Crystal & Case & Functional & Remark & Lower bound on log10 of the ratio of the uptake rate on H-terminated Si to that on SiO$_{2}$ at 150 °C & Lower bound on log10 of the ratio of the uptake rate on H-terminated Si to that on SiO$_{2}$ at 250 °C & Lower bound on log10 of the ratio of the uptake rate on H-terminated Si to that on SiO$_{2}$ at 350 °C & Upper bound on log₁₀[r$_{uptake}$(H-terminated Si)/r$_{uptake}$(SiO$_{2}$)] at T = 150 °C & Upper bound on log₁₀[r$_{uptake}$(H-terminated Si)/r$_{uptake}$(SiO$_{2}$)] at T = 250 °C & Upper bound on log₁₀[r$_{uptake}$(H-terminated Si)/r$_{uptake}$(SiO$_{2}$)] at T = 350 °C \\
\hline
H/Si(100)-(2×1) (1 H per dimer atom) vs a-SiO$_{2}$ (OH density 4.1 nm⁻²) & initial uptake of HfI4 with no inhibitor, at 10 Pa precursor & transition-state theory on r2SCAN+rVV10 (no better than guessing on published processes) & this method missed its lab check on sticking probabilities; first steps on ideal surfaces, not a film's selectivity; one patch of a glass that a learned potential made; the limits are for a further step that takes 1 s or no time; the reference surface relaxed to a lower form; the slab has a lower form; this approach missed its lab check on selectivity & -21.3 & -18.2 & -16.2 & -12.9 & -11.5 & -10.5 \\